DFT results

Calculations on a shorted MFM stack of IrAl(110)/o-Hf$_{0.5}$Zr$_{0.5}$O$_2$(001) (Pca21)/IrAl(110) (8 cation planes thick, ordered alloy, CsCl-type IrAl strained to fit the film, abrupt single-domain model, polarization counted from cubic fluorite, polarized from bottom to top, with one O moved from the film's outermost layer into the electrode at the top interface, one per 79 Å², neutral cell) with r2SCAN+rVV10 (remark: not checked against measurements; an electrode reconstructed; the defect may be spread over several sites) yield a shortest vacancy–Zr distance after geometry optimization of 1.79 angstrom, a shortest vacancy–O distance after geometry optimization of 1.82 angstrom, a shortest vacancy–Ir distance after geometry optimization of 2.10 angstrom, a shortest vacancy–Hf distance after geometry optimization of 1.85 angstrom, a shortest vacancy–Al distance after geometry optimization of 2.78 angstrom and a distance of the migrated O to its nearest Ir in the relaxed structure of 2.13 angstrom.
Calculations on an MFM capacitor at V = 0 (film: Pca21 ZrO$_2$ (111), both electrodes: Ru (0001)) (6 cation planes thick, hcp Ru strained to fit the film, abrupt single-domain model, polarization counted from cubic fluorite, polarized from bottom to top, with one O vacancy just under cation plane 2 from the bottom (by its place in the cubic fluorite), on a site that is fourfold in the bulk, one per 46 Å², neutral cell) with r2SCAN+rVV10 (remark: not checked against measurements; the defect may be spread over several sites) yield a shortest vacancy–Zr distance after geometry optimization of 2.09 angstrom and a shortest vacancy–O distance after geometry optimization of 1.79 angstrom.